First-principles data

Q: What does r²SCAN+SOC give for a (010)-oriented Zr5C4N surface in Immm, no. 71 (film thickness 9.3 Å)?
A: The workfunction is 3.42 eV.

Task: estimate the DFT-HSE06 result for a (11-20)-oriented InAuZr surface in P6_3/mmc, no. 194 (film thickness 4.8 Å).
Answer: workfunction 4.30 eV

Task: estimate the DFT-PBEsol result for a (10-10)-oriented Hf6Sb2As surface in P-62m, no. 189 (film thickness 6.5 Å).
Answer: workfunction 3.90 eV

Q: What does PBEsol+SOC give for a (100)-oriented PtEr surface in Pnma, no. 62 (film thickness 3.5 Å)?
A: The workfunction is 2.50 eV.